DFT results

Formula	Case	Theory	Remark	Result
the gas-phase dissociative electron attachment e⁻ + SiCpF2 → SiF2⁻ + Cp	-	ωB97M-V//ωB97X-D3(BJ)	not checked against measurements	thermochemical threshold at 0 K 0.62 eV
pristine rhodium (111) substrate	surface Rh atom (bonded to 9 Rh, and to Mo of the adsorbate; 0.1 Å above the adsorbate-free surface's top heavy atom) beside intact adsorbed MoF6, coverage 1.01 per nm²	r2SCAN ΔSCF on r2SCAN+rVV10 geometries	its lab check passed, but had no case like this	Rh 3d5/2 BE (vs. EF, one-point calibration to experiment) 307.42 eV; ΔBE(Rh 3d5/2) vs. the substrate peak 0.20 eV; initial-state Rh 3d5/2 chemical shift referenced to the substrate signal -0.26 eV; core-hole screening contribution to the Rh 3d5/2 BE shift relative to the substrate signal 0.46 eV
diamond cubic elemental silicon	C_{Si}–Au_{Si}, charge -1, spin 1, about C3v symmetry, nucleus: Si with 4 Si at 2.35 to 2.38 Å, 5.51 Å from the atom with the most spin, mean of 3 alike	HSE06 hybrid DFT	the isotropic part lacks core polarization	Si-29 contact hyperfine constant -4.51 MHz; anisotropic ²⁹Si hyperfine constant b (A∥ = a + 2b) -0.50 MHz
otherwise hydrogen-covered (0001) face of 4H-SiC with bilayer steps	reaction SiH2(g) → SiH2* (addition to dangling bonds; the Si atom bridges the two sites) at two neighbouring atoms of a step's edge (bare C and bare C), 2.62 nm² cell	ωB97M-V//r2SCAN+rVV10	not checked against measurements; a structure isn't fully relaxed; one of the step's bonds has already formed	adsorption energy of the reactant before it reacts (negative values mean binding) -3.85 eV
pristine molybdenum (110) substrate	C atom (in C2H5; bonded to 3 H and C, and to Mo of the surface) of reacted AlEt3 (split into C4H10Al (on Mo) and C2H5 (on Mo)), coverage 0.89 per nm²	r2SCAN ΔSCF on r2SCAN+rVV10 geometries	its lab check passed, but had no case like this; other products may be lower	C 1s BE (vs. EF, one-point calibration to experiment) 285.26 eV
gas-phase oxidative addition Pt(acac)2 + HCl → PtH(acac)2Cl	acac: acetylacetonate	transition-state theory with Eckart tunneling on ωB97M-V//ωB97X-D3(BJ)	this method missed its lab check on rates; a far lower saddle may exist; may be far slower at low pressure	log10 of the ratio of reaction rate to collision rate at 100 °C in the high-pressure limit -43.3; log10 of the ratio of reaction rate to collision rate at 200 °C in the high-pressure limit -34.9; log10 of the ratio of reaction rate to collision rate at 300 °C in the high-pressure limit -29.4; log10 of the ratio of reaction rate to collision rate at 400 °C in the high-pressure limit -25.5
gas-phase DEA reaction TaFCl + e⁻ → TaCl + F⁻	-	r2SCAN-D4//ωB97X-D3(BJ)	not checked against measurements; includes a large, rough spin-orbit shift; a ground state's spin is unsure	thermochemical threshold at 0 K 3.70 eV
gas-phase DI channel e⁻ + MoF2Cl3 → 2e⁻ + MoFCl3⁺ + F	-	PBE0-D3(BJ)//ωB97X-D3(BJ)	not checked against measurements	thermochemical threshold at 0 K 12.38 eV
one Cr atom on free-standing monolayer 1H-MoSe2 with O in place of one Se of the upper face	at the transition state for passing through	r2SCAN+rVV10	-	shortest Cr–Mo interatomic distance 2.40 Å; energy penalty for distorting the sheet 5.32 eV
MoH2(cyclo[CCHCHCHCH])Cp adsorbed on Mo/N-terminated β-Mo2N(001)	-	RPBE//rev-vdW-DF2	the same calculation in rev-vdW-DF2 missed its lab check	ΔEf (vs. Mo(s), CH4(g), H2(g)) 11.91 eV
gas-phase dissociative electron attachment e⁻ + PH2(OEt) → PH2⁻ + OEt	-	CCSD(T)//ωB97X-D3(BJ)	not checked against measurements; a structure keeps a stray imaginary mode	thermochemical threshold at 0 K 2.17 eV
the reaction Al(CH3CH(CH2)CH3)3I* + Cu* → Al(CH3CH(CH2)CH3)2I* + Cu(CH3CH(CH2)CH3)* on Al-terminated θ-CuAl2(001)	-	harmonic transition-state theory on rev-vdW-DF2	this method missed its lab check on barriers; the surface itself rearranges; the saddle is only one stage's, and another may be higher; DFT didn't follow the whole path; the saddle is mainly another motion than the bond's breaking	log10 of the forward rate constant in s⁻¹ at 200 °C, per site at unit coverages 7.4; log10 of the forward rate constant in s⁻¹ at 300 °C, per site at unit coverages 8.4; log10 of the forward rate constant in s⁻¹ at 400 °C, per site at unit coverages 9.0
aqueous cleavage of the Hf-O bond of Hf(OH)3-OTi(OH)3 (a cluster model of doped or mixed HfO2) by acid hydrolysis with H3O⁺	3 further explicit waters, etchant at 1 mol/L, hydrolysis	B3LYP-D4/C-PCM	this method missed its lab check; the metal has fewer neighbors than in many solids, so may react far more easily than its film; the metal may hold too few waters; ωB97M-V's barriers on metals are below measured ones; forms with a further bridge, which can be much lower, were left out	increase in Gibbs energy at 25 °C across the pair of points setting the barrier in ωB97M-V 66.1 kJ/mol
the Al adatom on Al-terminated CsCl-type RhAl(210)	ideal cut, lowest-energy termination	r2SCAN meta-GGA	not checked against measurements; uses lower magnetic states in which it wasn't relaxed	harmonic TST attempt frequency for the hop across [001] 5.9 THz; imaginary frequency of the transition state across [001] (absolute value) 2.9 THz
pristine aluminum (111) substrate	O atom (bonded to 2 O, and to Al of the surface) of intact adsorbed O3, coverage 0.91 per nm²	PBEsol ΔSCF on r2SCAN+rVV10 geometries	its lab check passed, but had no case like this; at best metastable, as a reacted form is lower	O 1s BE (vs. EF, one-point calibration to experiment) 533.50 eV
an isolated pair of neutral He and Nb atoms	lowest electronic state found, relative to the separate atoms	scalar-relativistic ωB97M-V	not checked against measurements	interatomic potential at 1.3 Å 5.091 eV; interatomic potential at 1.4 Å 3.092 eV; interatomic potential at 1.5 Å 1.837 eV; interatomic potential at 1.6 Å 1.069 eV; interatomic potential at 1.8 Å 0.356 eV; interatomic potential at 2 Å 0.149 eV
gas-to-solid reaction forming one TiSi2(s) from TiCl4(g) and 8 SiHCl3(g), with 4 SiCl4(g), 2 SiCl2(g) and 8 HCl(g) as by-products	-	CCSD(T) with measured sublimation enthalpies and rev-vdW-DF2's formation energy of the solid	-	ΔHr at 298 K 8.50 eV
migration of oxygen in the plane of the coincidence interface between Rh(111) and the Ti-terminated (111) face of TiN	matched at 16:13 surface cells, rotated by 13.9°, TiN strained by -0.4% and -0.4%	RPBE	the same calculation in r2SCAN missed its lab check; an idealized interface	diffusion activation energy along [-101], including any defect formation 1.20 eV; diffusion activation energy along [1-21], including any defect formation 1.20 eV; change in diffusion activation energy from bulk to boundary (direction of lowest activation energy) -0.14 eV; Qgb − Qv + E_seg (minimum over directions, E_seg < 0 for segregation) -2.75 eV
near-interfacial Mg-on-In defect (H added) in Al2O3 (amorphous) on In2O3(001) (bixbyite)	3.8 Å into the bixbyite In2O3 from interface 1	HSE06 hybrid DFT	one site in one model; not checked against measurements	binding energy (positive if bound) relative to interstitial H 7.3 Å into the bixbyite In2O3 (Fermi level at mid-gap of bixbyite In2O3) 0.61 eV; binding energy (positive if bound) relative to interstitial H 7.3 Å into the bixbyite In2O3 (Fermi level at the CBM of bixbyite In2O3) 0.61 eV
non-crystalline In–Ga–Zn oxide with [In]:[Ga]:[Zn] = 4:1:1	H atom (neighbours Zn at 1.76 Å (which has 4 O), In at 2.07 Å (5 O), In at 2.07 Å (5 O); nearest O at 2.58 and 2.72 Å) at an O vacancy holding one H (charge -1; as H on metal; the missing O was bonded to 3 In and 1 Zn; nearest metals Zn at 1.6 Å, In at 2.1 Å, In at 2.2 Å, In at 3.6 Å and In at 3.7 Å)	LAK on r2SCAN geometries	such values missed their lab check, which had only other elements; a learned potential made the glass; it may ionize in a larger cell; metals trap two of the electrons, and in HSE06 such forms are almost never as stable as charge +1; includes a lasting rearrangement of the glass	²H quadrupole coupling constant C_Q -0.029 MHz; asymmetry parameter η of the electric field gradient tensor 0.63
amorphous InGaZnO4 quenched at 270 K/ps	O atom (bonded to 1 In and 2 Ga; 3.13 Å from the defect) at an O vacancy (charge 0; the missing O was bonded to 2 In and 1 Ga; nearest metals In at 1.0 Å, In at 2.2 Å, Ga at 2.9 Å, Ga at 3.4 Å and Zn at 3.7 Å)	r2SCAN meta-GGA	not checked against measurements; a learned potential made the glass; the structure isn't a minimum in HSE06; with the core hole its sign may differ	O 1s BE shift (initial state only) vs. mean O BE of the defect-free film -0.20 eV; change in the atom's initial-state O 1s binding energy on introducing the defect -0.33 eV
substitutional N on the O site in amorphous In-Zn-O (In:Zn = 1:3)	Fermi level at the conduction band minimum, against ½N2 and ½O2	HSE06 hybrid DFT	a learned potential made the glass; not checked against measurements, and a related check on crystals missed; a single hole may be bound too weakly	standard deviation of the formation energy over sites, charge state 0 0.17 eV
gas-phase dissociative ionization e⁻ + GaH3(py) → GaH3⁺ (as loosely held pieces) + pyridine + 2 e⁻	py: pyridine	CCSD(T)//ωB97X-D3(BJ)	not checked against measurements	thermochemical threshold at 0 K 11.28 eV
gas-phase dissociative electron attachment e⁻ + Ru(allyl)Br → Ru(allyl) + Br⁻	-	B2GP-PLYP-D3(BJ)//ωB97X-D3(BJ)	not checked against measurements	thermochemical threshold at 0 K 0.35 eV
HfI4(ads) on a-Al2O3, OH site density 7.2 /nm²	coverage 0.90 per nm², intact	r2SCAN+rVV10	one small patch, and a learned potential made the glass; the surface is metastable, as it has a lower form; a bond of the surface opens	net Bader charge of the adsorbate -0.04 e; shift in the local vacuum level above the surface upon adsorption 1.71 eV
process SiH(CF3)(g) + e⁻ → Si(CF3)⁺(g, rearranged) + H(g) + 2e⁻	-	B2GP-PLYP-D3(BJ)//ωB97X-D3(BJ)	not checked against measurements	thermochemical threshold at 0 K 9.72 eV
Sb diffusion in bulk fcc Cu	-	RPBE	the same calculation in r2SCAN missed its lab check	relative stability of substitutional Sb (energy above the lowest-energy Sb state there) 0.00 eV; relative energy of the substitutional Sb–vacancy pair on Cu sites, referenced to the most stable Sb state there 0.65 eV
aqueous-phase [Zn(HPO4)(H2O)5]	octahedral, singlet, ligand bound by 1 phosphoryl O, protonated at phosphoryl O; ligand, in any protonation state: phosphate	ωB97M-V/SMD//B3LYP-D4 with 12 explicit outer waters	-	Σq_IAO(outer H2O) 0.03 e
Gd-substituted polar orthorhombic Hf0.5Zr0.5O2 with Gd on 6.25% of cation sites and 1.56% of the O sites vacant to compensate it	(001) film at -1% biaxial strain, one quasi-random Hf15Zr15Gd2O63 cell, uniform polarization reversal with the polar and spacer layers swapping roles	r2SCAN+rVV10	this method missed its lab check; real films switch at far lower fields	ideal coercive field from the steepest point of the switching energy profile, forward 11.1 MV/cm; intrinsic coercive field from the maximum slope of the switching path, backward 7.5 MV/cm
splitting of the Si–Si bond of the SiGe model cluster SiH2(OH)-Si(SiH3)2GeH3 in water with HF2⁻ as the etching species	3 further explicit waters, etchant at 1 mol/L, associative path	r2SCAN-D4/SMD//B3LYP-D4	this method missed its lab check; no saddle was found, so a constrained structure stands in for it	Gibbs energy change at 25 °C on going from the separated reactants to transition state 1 (Si-O formation accompanied by 2 H transfers) 78.3 kJ/mol
gaseous MgEt(NH2)⁺	doublet, cation of: amido(ethyl)magnesium	ωB97X-D3(BJ)	-	distance from the magnesium centre to a ligand carbon atom 2.286 Å; d(Mg–N) 1.842 Å; angle subtended at Mg by C and N 173 °
the aqueous cleavage of the Si-Si bond of Si(OH)3-SiH3 (a cluster model of silicon) by two HF	3 further explicit waters, etchant at 1 mol/L, its parts already together, associative path	r2SCAN-D4/SMD//B3LYP-D4	this method missed its lab check	Gibbs free energy barrier at 25 °C (largest rise from the reactants or any preceding minimum) 75.3 kJ/mol; log10 of the per-bond transition state theory rate in s⁻¹ at 25 °C with 1 M preformed etchant complex -0.4